Crystal & Space group & Case & Theory & Remark & Result \\
\hline
InP & - & Nb atom occupying an In lattice site (Nb$_\text{In}$), RTA at 300 K, 1×10^20 uncharged defects per cm³, each with 2 unpaired electrons & HSE06 (partly with r²SCAN force constants) + T-matrix and Boltzmann transport & the same calculation in r2SCAN missed its lab check; leaves out scattering by the defect's spin or reorientation; from a small supercell, whose images affect the defect strongly & phonon frequency f_50 at 50% of the accumulated κ$_{ph}$ 1.4 THz; MFP at the 50% point of the phonon thermal conductivity accumulation function 580 nm \\
dissociative attachment process e + CF$_3$OO → O⁻ + CF$_3$O in the gas phase & - & parent molecule: trifluoromethylperoxyl radical & CCSD(T)//ωB97X-D3(BJ) & not checked against measurements & thermochemical reaction threshold ΔE(0 K) 1.14 eV \\
hydroxylated α-Al$_2$O$_3$(0001) surface with 15.3 bridging OH groups per nm² & - & surface O atom (bonded to H and 2 Al, and to B of the adsorbate; donating 2 H bonds to O; 0.1 Å above the adsorbate-free surface's top heavy atom) beside intact adsorbed BH3, coverage = 0.73/nm2 & HSE06 ΔSCF on r²SCAN+rVV10 geometries & its lab check passed, but had no case like this & BE(O 1s) relative to E$_{vac}$ of the surface prior to adsorption (single-line experimental calibration) 536.84 eV; O 1s binding energy shift relative to the substrate peak 2.68 eV \\
antipolar Pbca phase of Hf$_{0.5}$Zr$_{0.5}$O$_2$ with 6.25% Ti substitution on the cation sublattice & - & epitaxially strained to the (111) plane of the polar phase at +3% biaxial strain, in its own lowest-energy orientation, single Hf$_{15}$Zr$_{15}$Ti$_2$O$_{64}$ SQS & r²SCAN+rVV10 & - & cell volume per cation 34.19 Å^3; average in-plane stress (positive = tensile, negative = compressive) 11.4 GPa \\
w-GaN:Sc with Sc at 25% of cation sites & - & (0001) film, in-plane biaxial strain +2%, a single quasi-random Ga$_{36}$Sc$_{12}$N$_{48}$ configuration, best (lowest) unconstrained path found for reversing P in 48 f.u. & LDA & not checked against measurements & polarization reversal barrier 82.9 meV per formula unit \\
monoclinic HfO$_2$ & - & Al atom occupying a Hf lattice site (Al$_\text{Hf}$), total magnetization (μB): 2 for q = +1, 1 for q = 0 & r2SCAN & the same atoms are lower as another defect; one charge would lose its carrier to a band; the host itself traps this carrier about as well; this method missed its lab check & charge-state transition level (+/0) referenced to the VBM -0.06 eV; charge-state transition level (+/0) under the CBM 4.64 eV \\
amorphous 1:2:1 indium-gallium-zinc oxide & - & O atom (bonded to 1 In and 2 Ga; 3.67 Å from the defect) at an O vacancy (charge +2; the missing O was bonded to 1 Ga and 3 Zn; nearest metals Zn at 2.2 Å, Zn at 2.4 Å, Ga at 2.7 Å, Zn at 2.9 Å and In at 3.5 Å) & r2SCAN & such values missed their lab check; a learned potential made the glass & electric quadrupole coupling constant C_Q of the O-17 nucleus 6.01 MHz; quadrupolar asymmetry 0.47 \\
pristine Ru(0001) & - & reaction Hf(NMe2)4 → Hf(NMe2)3* + NMe2* (Hf(NMe2)4 = tetrakis(dimethylamido)hafnium) at a full inhibitor layer of iodoethane (bound by EtI → C2H4* + I* + ½ H2; 2.5 per nm²), 1.57 nm² supercell, gas pressure 10 Pa & transition-state theory on optB88-vdW//r²SCAN+rVV10 & not checked against measurements; from a constrained structure, not a true saddle; the inhibitors move aside, over an unknown barrier; the product can fall back, so it assumes a further step that takes 1 s; with estimated vibrations & log10(net TOF / s⁻¹) at 150 °C, without competing reactions -19.0; log10(net TOF / s⁻¹) at 250 °C, without competing reactions -19.2; log10(net TOF / s⁻¹) at 350 °C, without competing reactions -19.3 \\
cubic W & Im-3m, cubic & under (112)[11-1] shear, all other stress components relaxed & r2SCAN & not checked against measurements; in r2SCAN an instability sets in before the peak & engineering shear strain γ at the ideal shear strength 38.5 % \\
Rh(111) with 0.25 ML of adsorbed S & - & - & r²SCAN+rVV10 & the slab's magnetism may be an artefact; the added element's arrangement is assumed & work function φ 5.4 eV \\
amorphous In-Ga-Zn oxide (In:Ga:Zn = 1:3:6) & - & In atom (bonded to 6 O; 3.86 Å from the defect) at an O vacancy holding two H (charge +2; as one H on metal and a hydroxyl; the missing O was bonded to 1 In, 1 Ga and 2 Zn; nearest metals Ga at 1.9 Å, Zn at 2.0 Å, Zn at 2.2 Å, In at 3.1 Å and Ga at 3.5 Å) & LAK on r²SCAN geometries & such values missed their lab check, which had only other elements; a learned potential made the glass; the sign means little, as η is near 1 & indium-115 quadrupolar coupling C_Q -168 MHz \\
free pair of neutral copper and barium atoms & - & lowest electronic state found, unrestricted calculation & scalar-relativistic r²SCAN & - & N↑ − N↓ at 0.3 Å separation 1; N↑ − N↓ at 0.35 Å separation 1; N↑ − N↓ at 0.4 Å separation 1; N↑ − N↓ at 0.45 Å separation 3; N↑ − N↓ at 0.5 Å separation 5; N↑ − N↓ at 0.6 Å separation 3 \\
H interstitial in an amorphous Ga-Zn mixed oxide (Ga:Zn = 1:5 by moles of metal) & - & charge +1, hydroxyl O bonded to Zn at 1.98, 2.02 and 2.03 Å, next O at 1.65 Å from H & r2SCAN & a learned potential made the glass; this method's wavenumbers just missed their lab check & ν_O-H (harmonic) 2863 cm⁻¹; O–H distance 1.008 Å; H Bader charge 0.62 e \\
In-Zn-O in the amorphous phase (In:Zn at. ratio 1:1) & - & In atom (bonded to 5 O; 2.46 Å from the defect) at an O vacancy holding one H (charge -1; as H on metal; the missing O was bonded to 3 In and 1 Zn; nearest metals In at 1.7 Å, In at 2.3 Å, In at 2.5 Å, In at 2.5 Å and Zn at 3.5 Å) & HSE06 on r²SCAN geometries & such values missed their lab check, which had only other elements; a learned potential made the glass; it may ionize in a larger cell; metals trap two of the electrons, and in HSE06 such forms are almost never as stable as charge +1; the sign means little, as η is near 1 & indium-115 quadrupolar coupling C_Q 164 MHz \\
free pair of neutral zinc and selenium atoms & - & lowest electronic state found, unrestricted calculation & scalar-relativistic ωB97M-V & unlike r2SCAN's & N↑ − N↓ at 0.5 Å separation 0.00 \\
monoclinic ordered Hf$_{0.5}$Zr$_{0.5}$O$_2$ & Pc, monoclinic & O vacancy (V$_\text{O}$), polar orthorhombic phase, Hf and Zr in alternate (001) planes, charge -1, spin 1/2, on the O site with 2 Hf and 2 Zr at a mean 2.19 Å, about C1 symmetry, nucleus: O with 2 Zr at 2.01 to 2.22 Å and 1 Hf at 2.08 Å, 2.22 Å from the atom with the most spin & DD-PBE0 on HSE06 geometries & - & isotropic ¹⁷O hyperfine constant A$_{iso}$ -9.22 MHz; oxygen-17 anisotropic hyperfine constant b, defined by A∥ = a + 2b -3.16 MHz; ¹⁷O C$_Q$ 1.66 MHz; Voronoi atomic spin population ρ 0.048 electrons \\